{"formula": "tetragonal CrGa₃ intermetallic", "sg": "P4₂/mnm", "case": "neutral gallium vacancy (2-fold site), periodic cell with 32 atoms", "xc": "LDA", "remark": "doubtful: the moment doesn't fit the electron count, so bands are partly filled on this k-mesh", "calculated occupied-unoccupied gap [eV]": 0.000}
{"formula": "tetragonal calcium cadmium mercury germanide Ca₄CdHg₃Ge₄", "sg": "I4̄2m", "xc": "LDA", "remark": "doubtful: it includes the strain energy of another functional's geometry", "mixing energy relative to CaHgGe and CaCdGe in the P4/nmm structure [meV per atom]": -3.730}
{"formula": "Zr2PdAl3", "sg": "R-3m", "xc": "PBEsol", "electronic density of states near the Fermi level (within about 0.4 eV) [states/eV per atom]": 0.872}
{"formula": "orthorhombic Ge₂STe", "sg": "Pmc2₁", "case": "isolated sheet, 4 ML", "xc": "rSCAN", "remark": "doubtful", "CBM depth below vacuum [eV]": 3.6}